DFT results

We ran DFT (r2SCAN) on C-type scandium sesquioxide (ISPIN = 1) and found that its ρ_calc is 3.85 g/cc and its crystal binding energy relative to isolated atoms is 7.17 eV per atom. In the lab, Sc2O3 (D5_3, Ia-3) shows a density of 3.89 g/cm³. In the lab, Sc2O3 (Ia-3) shows a cohesive energy of 7.07 eV per atom (heats of formation).
We ran DFT (r2SCAN) on HfZnAl (space group Cmmm) and found that its ρ_calc is 8.81 g/cc, its decomposition energy ΔEd (compound minus competing phases) is 101 meV atom⁻¹, its crystal binding energy relative to isolated atoms is 4.14 eV per atom and its DOS(EF) is 0.38 per eV per atom.
We ran DFT (r2SCAN) on HfZr4N4 (space group I4/m) and found that its ρ_calc is 8.29 g/cc, its decomposition energy ΔEd (compound minus competing phases) is 27 meV atom⁻¹, its crystal binding energy relative to isolated atoms is 7.11 eV per atom and its DOS(EF) is 0.45 per eV per atom.
When Ba4Y2Cu6NiO15 (space group Cmmm) is calculated with DFT (r2SCAN), the ρ_calc is 6.25 g/cc, the decomposition energy ΔEd (compound minus competing phases) is 18 meV atom⁻¹, the crystal binding energy relative to isolated atoms is 5.10 eV per atom and the DOS(EF) is 0.12 per eV per atom.
We ran DFT (r2SCAN) on cubic antiperovskite Ca3PbO and found that its ρ_calc is 5.05 g/cc, its decomposition energy ΔEd (compound minus competing phases) is -47 meV atom⁻¹ and its crystal binding energy relative to isolated atoms is 4.15 eV per atom.
When LaScGa (space group P4/nmm) is calculated with r2SCAN+rVV10, the ρ_calc is 5.32 g/cc, the decomposition energy ΔEd (compound minus competing phases) is -8 meV atom⁻¹, the crystal binding energy relative to isolated atoms is 4.37 eV per atom and the DOS(EF) is 0.37 per eV per atom.
We ran DFT (r2SCAN) on BaPt2Al (space group Pmmn) and found that its ρ_calc is 9.70 g/cc, its decomposition energy ΔEd (compound minus competing phases) is 17 meV atom⁻¹, its crystal binding energy relative to isolated atoms is 5.23 eV per atom and its DOS(EF) is 0.36 per eV per atom.
When ZnMn2Se4 (space group Fd-3m) is calculated with r2SCANh, the ρ_calc is 5.35 g/cc and the decomposition energy ΔEd (compound minus competing phases) is 81 meV atom⁻¹.
We ran r2SCAN+rVV10 on NaCN2H (monosodium cyanamide) (space group Pbcm) and found that its ρ_calc is 1.89 g/cc, its decomposition energy ΔEd (compound minus competing phases) is 45 meV atom⁻¹ and its crystal binding energy relative to isolated atoms is 4.53 eV per atom.
When Ti4SiN2 (space group Cmcm) is calculated with r2SCANh, the ρ_calc is 4.90 g/cc and the decomposition energy ΔEd (compound minus competing phases) is 50 meV atom⁻¹.
When C15 LaRu2 (space group Fd-3m) is calculated with DFT (r2SCAN), the ρ_calc is 9.96 g/cc, the decomposition energy ΔEd (compound minus competing phases) is 62 meV atom⁻¹, the crystal binding energy relative to isolated atoms is 5.61 eV per atom and the DOS(EF) is 1.08 per eV per atom.
When AgAlTeSe (space group I212121) is calculated with r2SCAN+rVV10, the ρ_calc is 5.22 g/cc, the decomposition energy ΔEd (compound minus competing phases) is 27 meV atom⁻¹ and the crystal binding energy relative to isolated atoms is 3.57 eV per atom.
When CeSi2 (space group I41/amd) is calculated with DFT (r2SCAN), the ρ_calc is 5.34 g/cc, the decomposition energy ΔEd (compound minus competing phases) is -15 meV atom⁻¹, the crystal binding energy relative to isolated atoms is 5.11 eV per atom and the DOS(EF) is 0.71 per eV per atom. When CeSi2 (I41/amd) is measured, the density is 5.45 g/cm³ (tetragonal, theoretical density).
When Na15Ba12PtAs16 (space group Cm) is calculated with r2SCAN+rVV10, the ρ_calc is 4.67 g/cc, the decomposition energy ΔEd (compound minus competing phases) is 28 meV atom⁻¹, the crystal binding energy relative to isolated atoms is 3.21 eV per atom and the DOS(EF) is 0.18 per eV per atom.
We ran DFT (r2SCAN) on LiBiMgO4 (space group Imma) and found that its ρ_calc is 6.03 g/cc, its decomposition energy ΔEd (compound minus competing phases) is 49 meV atom⁻¹ and its crystal binding energy relative to isolated atoms is 4.18 eV per atom.
When Ge6Sb3Te12F (space group Cm) (ISPIN = 1) is calculated with r2SCAN+rVV10, the ρ_calc is 5.97 g/cc, the crystal binding energy relative to isolated atoms is 3.02 eV per atom and the DOS(EF) is 0.394 per eV per atom.
When Nb3Sb (space group Pm-3n) is calculated with DFT (r2SCAN), the ρ_calc is 9.03 g/cc, the decomposition energy ΔEd (compound minus competing phases) is -140 meV atom⁻¹, the crystal binding energy relative to isolated atoms is 5.82 eV per atom and the DOS(EF) is 0.33 per eV per atom. Experimentally, it has a density of 9.126 g/cm³ (β-W).
When Ti3InB (space group Pm-3m) (ISPIN = 1) is calculated with DFT (r2SCAN), the ρ_calc is 5.55 g/cc, the crystal binding energy relative to isolated atoms is 5.00 eV per atom and the DOS(EF) is 0.678 per eV per atom.
When MgRuGe (space group Pnma) is calculated with r2SCAN+rVV10, the ρ_calc is 6.79 g/cc, the decomposition energy ΔEd (compound minus competing phases) is 33 meV atom⁻¹, the crystal binding energy relative to isolated atoms is 4.51 eV per atom and the DOS(EF) is 0.41 per eV per atom.
When β-Sn (space group I41/amd) is calculated with DFT (r2SCAN), the ρ_calc is 7.15 g/cc, the crystal binding energy relative to isolated atoms is 3.13 eV per atom and the DOS(EF) is 0.437 per eV per atom. Experiment gives it a density of 7.31 g/cm³ (β (white), 293 K) and a cohesive energy of 3.14 eV per atom (tetragonal).
We ran DFT (r2SCAN) on MnNi5 (space group Cmmm) and found that its ρ_calc is 8.80 g/cc, its decomposition energy ΔEd (compound minus competing phases) is 7 meV atom⁻¹, its crystal binding energy relative to isolated atoms is 4.54 eV per atom and its DOS(EF) is 0.63 per eV per atom.
We ran r2SCAN+rVV10 on Hg4CdGa2Te8 (space group I-4m2) and found that its ρ_calc is 6.94 g/cc, its decomposition energy ΔEd (compound minus competing phases) is 8 meV atom⁻¹ and its crystal binding energy relative to isolated atoms is 2.31 eV per atom.
When Na2UTiO6 (space group R3) is calculated with DFT (r2SCAN), the ρ_calc is 5.31 g/cc, the decomposition energy ΔEd (compound minus competing phases) is 27 meV atom⁻¹ and the crystal binding energy relative to isolated atoms is 5.89 eV per atom.
We ran r2SCAN+rVV10 on Au2GeTe2Se (space group Cmc21) and found that its ρ_calc is 7.88 g/cc, its decomposition energy ΔEd (compound minus competing phases) is 161 meV atom⁻¹, its crystal binding energy relative to isolated atoms is 3.21 eV per atom and its DOS(EF) is 0.06 per eV per atom.